Computed values

| compound | system | method | remark | segregation energy relative to the most stable site in bulk NiSi (negative if bound) [eV] |
|---|---|---|---|---|
| interstitial C at the asymmetric 104° grain boundary (2 -3 5)/(-1 0 -1) in MnP-type NiSi | site ranked 133 of 147 from the most stable by a learned potential, 0.79 solute atoms per nm² | RPBE | not checked against measurements; may depend on the cell's size | 0.21 |